Simulation summary

With a collision-limit estimate on ωB97M-V//PBE0-D3(BJ), we obtain for the gas-phase reaction Hf(NHtBu)(OMe)3 → Hf(OMe)3 + NHtBu (remark: not checked against measurements) a log10 of an upper bound on the high-pressure rate constant in s⁻¹ at 200 °C of -24.9, a log10 of an upper bound on the high-pressure rate constant in s⁻¹ at 300 °C of -16.9 and a log10 of an upper bound on the high-pressure rate constant in s⁻¹ at 400 °C of -11.3.
Calculations on an O atom (bonded to 3 In at 2.06 to 2.11 Å) in a-InGaO (In:Ga = 3:1) (defect-free, quenched sample 6) with LAK on r2SCAN geometries (remark: such values missed their lab check; a learned potential made the glass) yield a ¹⁷O C_Q of 4.22 MHz.